Computed values

Within DFT-HSE06, Y4PdZn (P4/mmm) is found to have an elastic constant C33 of 79.72 GPa, an elastic constant C44 of 33.18 GPa, a Poisson's ratio (Hill average) of 0.264, a longitudinal speed of sound in a polycrystal of 4.253 km/s, a transverse speed of sound in a polycrystal of 2.410 km/s and an elastic Debye temperature of 267.6 K. TaNbCo (Fmmm) was studied in SevenNet-l3i5 (machine-learned potential) (remark: without LO-TO splitting), where its top optical phonon equals 253 cm⁻¹. Within DFT-r2SCAN, Ge3C (P-6m2) (remark: doubtful) is found to have a density of states within about 0.2 eV of the Fermi level of 0.162 states/eV per atom. Ag2Cu3In (P-62m) was studied in DFT-PBEsol, where its volume equals 15 Å³ per atom. Within PET-MAD-S 1.6 (machine-learned potential), ordered In0.25Al0.75As0.25Sb0.75 (Amm2) is found to have a volume of 29 Å³ per atom. Within r2SCAN+D3(BJ), NaLa2C3O9F (P-6m2) is found to have a static permittivity of 10. WAu5 (Cmmm) was studied in DFT-r2SCAN (remark: without LO-TO splitting), where its top optical phonon equals 145 cm⁻¹. Within DFT-PBEsol, ordered Mg0.25Zn1.75Ge (P-43m) is found to have a bulk modulus of 69 GPa. Within r2SCAN+rVV10, ordered Mg0.4Cd0.4Zn0.2Te (I-4m2) is found to have a theoretical smallest direct gap of 1.766 eV. Within DFT-HSE06, CoPtF6 (R-3) (+1.6% equibiaxial strain in (10-10), other strain components zero) (remark: without LO-TO splitting) is found to have a top optical phonon of 625 cm⁻¹. Within DFT-r2SCAN, ordered Cd0.5Zn0.5SiSb0.5P1.5 (P1) is found to have a theoretical band gap of 1.2 eV. Within optPBE-vdW, cubic perovskite strontium metasilicate (remark: without LO-TO splitting) is found to have a top optical phonon of 595 cm⁻¹. RuCuGa2 (Fm-3m) was studied in RPA@r2SCAN, where its energy of formation equals -0.2 eV per atom. Within HSE12s, Mg4Pt3AuGa2 (C2) (biaxially strained by +3% in the (001) plane) is found to have a density of states within about 0.2 eV of the Fermi level of 0.262 states/eV per atom, an energy relative to the unstrained cell of 16.13 meV/atom and a mean in-plane stress, positive in tension of 4.749 GPa. PbBiF5 (C2/c) was studied in PBEsol+D3(BJ) (remark: doubtful: it includes the strain energy of another functional's geometry), where its energy of formation equals -2.3 eV per atom. Within DFT-PBEsol, Ti3Ir2NiZn3 (P-62m) (remark: doubtful: the average over energy may be far from the value at the Fermi level itself, and can even change the other way) is found to have a density of states within about 0.2 eV of the Fermi level of 0.772 states/eV per atom.